Computed values

Crystal, System, Theory, Remark, ¹⁷O quadrupole coupling C_Q (eQV_zz/h) [MHz]
melt-quenched amorphous InGaZnO4 (quench rate 3 K/ps), "O atom (bonded to 2 In and 2 Ga; to 2 In and 1 Ga without the defect; 3.41 Å from the defect) at interstitial H (charge -1; as a hydroxyl; nearest metals Ga at 2.4 Å, In at 2.5 Å, Zn at 2.6 Å, In at 2.6 Å and Ga at 3.5 Å)", HSE06 on r2SCAN geometries, "such values missed their lab check; a learned potential made the glass; metals trap two of the electrons, and in HSE06 such forms are almost never as stable as charge +1; includes a lasting rearrangement of the glass", -1.58